Simulation summary

## hexagonal MoNi<sub>5</sub> in No. 189
r2SCAN meta-GGA results
main component V<sub>zz</sub> of the EFG tensor at Mo: 3.48 ×10²¹ V/m²
electric field gradient asymmetry η at the molybdenum nucleus: 0.00
magnitude of the Mo quadrupole coupling constant: 1.85 MHz
highest nuclear quadrupole resonance frequency of molybdenum: 0.556 MHz

## MgIn12Ga7 in R-3
r2SCAN meta-GGA results
main component V<sub>zz</sub> of the EFG tensor at Mg: 0.26 ×10²¹ V/m²
electric field gradient asymmetry η at the magnesium nucleus: 0.00
magnitude of the Mg quadrupole coupling constant: 1.25 MHz
highest nuclear quadrupole resonance frequency of magnesium: 0.376 MHz

## monoclinic ZnTeI in No. 12
r2SCAN+rVV10 results
main component V<sub>zz</sub> of the EFG tensor at I: -39.6 ×10²¹ V/m²
electric field gradient asymmetry η at the iodine nucleus: 0.10
magnitude of the I quadrupole coupling constant: 659 MHz
highest nuclear quadrupole resonance frequency of iodine: 197 MHz

## tetragonal HfTaAl<sub>2</sub> in No. 123
r2SCAN meta-GGA results
main component V<sub>zz</sub> of the EFG tensor at Hf: 14.8 ×10²¹ V/m²
electric field gradient asymmetry η at the hafnium nucleus: 0.00
magnitude of the Hf quadrupole coupling constant: 1207 MHz
highest nuclear quadrupole resonance frequency of hafnium: 259 MHz
main component V<sub>zz</sub> of the EFG tensor at Ta: 14.0 ×10²¹ V/m²
electric field gradient asymmetry η at the tantalum nucleus: 0.00

## SnYO2N in P6_3cm
r2SCAN meta-GGA results
main component V<sub>zz</sub> of the EFG tensor at Sn: 3.41 ×10²¹ V/m²
electric field gradient asymmetry η at the tin nucleus: 0.15

## NiSn2 in Cmce
r2SCAN meta-GGA results
main component V<sub>zz</sub> of the EFG tensor at Ni: -0.98 ×10²¹ V/m²
electric field gradient asymmetry η at the nickel nucleus: 0.17
magnitude of the Ni quadrupole coupling constant: 3.83 MHz
highest nuclear quadrupole resonance frequency of nickel: 1.92 MHz

## CeAg2NaCl8 in P2/m
r2SCAN+rVV10 results
main component V<sub>zz</sub> of the EFG tensor at Na: -0.195 ×10²¹ V/m²
electric field gradient asymmetry η at the sodium nucleus: 0.42
magnitude of the Na quadrupole coupling constant: 0.490 MHz
highest nuclear quadrupole resonance frequency of sodium: 0.252 MHz
main component V<sub>zz</sub> of the EFG tensor at Ag: -2.86 ×10²¹ V/m²
electric field gradient asymmetry η at the silver nucleus: 0.55

## monoclinic Ba<sub>2</sub>CuSi<sub>2</sub>O<sub>7</sub>
r2SCAN meta-GGA results
main component V<sub>zz</sub> of the EFG tensor at Ba: 7.78 ×10²¹ V/m²
electric field gradient asymmetry η at the barium nucleus: 0.37
magnitude of the Ba quadrupole coupling constant: 44.4 MHz
highest nuclear quadrupole resonance frequency of barium: 22.7 MHz
main component V<sub>zz</sub> of the EFG tensor at Cu: -17.8 ×10²¹ V/m²
electric field gradient asymmetry η at the copper nucleus: 0.19